Calculated properties

W2MoSi3Ge3 (space group C2) / HSEsol (remark: doubtful: it includes the strain energy of another functional's geometry) / mixing energy relative to W2MoSi6 and W2MoGe6 in the C222 structure: 27.80 meV atom⁻¹
W2MoSiGe5 (space group C2, no. 5) / r2SCAN+D3(BJ)-ATM / mixing energy relative to W2MoSi6 and W2MoGe6 in the C222 structure: 18.60 meV atom⁻¹